crystal; space group; method; lattice constant a [Å]; lattice constant b [Å]; lattice constant c [Å]; density [g/cm³]; mean distance to the nearest neighbour [Å]; β of the conventional cell [°]
MgZnHg4Se4Te2; No. 8; DFT-r2SCAN; 7.563; 13.14; 7.156; 6.831; 2.595; 90.18